DFT results

* Ni2PdFe4Mn (space group Pmmm): DFT (PBEsol) electronic DOS in a window of about ±0.2 eV centered on the Fermi energy 0.903 states/eV per atom, spin polarization near EF -45.89 %, highest spin moment of any atom 3.175 Bohr magnetons
* HgPbSeTe (space group P4mm): DFT (r2SCAN) (remark: doubtful) electronic DOS in a window of about ±0.2 eV centered on the Fermi energy 0.415 states/eV per atom
* Au4Mg3 (space group Immm), on the lattice of Au4Ag3: HSEsol electronic DOS in a window of about ±0.2 eV centered on the Fermi energy 0.231 states/eV per atom
* InAu8 (space group I4/mmm): DFT (r2SCAN) (remark: doubtful) electronic DOS in a window of about ±0.2 eV centered on the Fermi energy 0.313 states/eV per atom